Calculated properties

Calculations on a (10-10)-cut slab of B4 (wurtzite, P63mc) AlN with 6 cationic layers and vacuum on both sides (3×2 cell, bare, doped with 1 In for Al per 92 Å² cell, dopants in the outermost cation layer) with r2SCAN+rVV10 (remark: this method missed its lab check) yield a segregation energy from the film's middle (negative if favorable) of -0.726 eV per In.

Calculations on a free-standing (100) slab of polar orthorhombic (Pca21) Hf₀.₅Zr₀.₅O₂ with 6 cation layers (polar axis c, Hf and Zr in alternate planes, 1×2 cell, bare, doped with 2 In for Hf and 1 O vacancy per 51 Å² cell, dopants in the outermost cation layer at the face with the lower vacuum level before doping) with LDA on r2SCAN+rVV10 geometries (remark: the same calculation in r2SCAN+rVV10 missed its lab check; the doped film is only metastable; the doped film is only metastable with the dopants in the middle; includes a rearrangement of a face with the dopants in the middle) yield a segregation energy from the film's middle (negative if favorable) of -0.730 eV per In.